Calculated properties

crystal & symmetry & case & theory & remark & result \\
\hline
Zr$_{2}$NbMoC$_{4}$ & C2/m, monoclinic & - & PBE & - & electronic DOS in a window of about ±0.2 eV centered on the Fermi energy 0.369 states/eV per atom; arithmetic mean of the Voigt and Reuss shear moduli 187.8 GPa; VRH Young's modulus 457.0 GPa \\
YTi$_{2}$S$_{4}$I & P4/mmm, tetragonal & - & PBEsol & - & electronic DOS in a window of about ±0.2 eV centered on the Fermi energy 0.483 states/eV per atom; arithmetic mean of the Voigt and Reuss shear moduli 30.83 GPa; VRH Young's modulus 79.59 GPa; elastic stiffness c11 172.9 GPa; elastic stiffness c12 63.74 GPa; elastic stiffness c13 16.08 GPa \\
(1 1 0)-oriented HfTiN$_{2}$ surface & P4/mmm, tetragonal & 4.3 Å film & PBEsol & - & electronic DOS in a window of about ±0.2 eV centered on the Fermi energy 0.510 states/eV per atom \\
Ni$_{2}$STe & R3m, rhombohedral & 2D sheet, 4 layers & LDA & - & electronic DOS in a window of about ±0.2 eV centered on the Fermi energy 0.599 states/eV per atom \\
hcp Fe & P6$_{3}$/mmc, hexagonal & - & PBEsol & - & electronic DOS in a window of about ±0.2 eV centered on the Fermi energy 1.132 states/eV per atom; Fermi-surface average of v$_{F}$ 3.924 10⁵ m/s \\
Si$_{3}$CGe$_{2}$ & I$\bar{4}$m2, tetragonal & - & LDA & doubtful & electronic DOS in a window of about ±0.2 eV centered on the Fermi energy 0.086 states/eV per atom \\
W$_{3}$Ge$_{2}$Si$_{4}$ & C2/m, monoclinic & - & r²SCAN & - & electronic DOS in a window of about ±0.2 eV centered on the Fermi energy 0.082 states/eV per atom \\
(1 0 0)-oriented D022 ZrAl$_{3}$ surface & - & 4.0 Å film & PBE & - & electronic DOS in a window of about ±0.2 eV centered on the Fermi energy 1.016 states/eV per atom \\